Computed values

Task: estimate the PET-OMAD-S (machine-learned potential) result for a neutral native zirconium interstitial in Zr4Bi3 (I-43d, no. 220) (28-atom cell, Zr-rich).
Answer: defect formation enthalpy ΔH_f 2.68 eV

Q: What does MACE-MPA-0 (machine-learned potential) give for Fe4Pd2Pt3 (Fmm2)?
A: The G_VRH is 77.37 GPa, the Hill Young's modulus E_H is 203.9 GPa, the highest Γ-point phonon frequency of the simulation cell is 213.2 cm^-1, the Poisson's ratio ν_H in the Hill approximation is 0.318, the polycrystalline longitudinal elastic wave velocity v_l is 4.688 km/s and the polycrystalline transverse sound velocity is 2.422 km/s.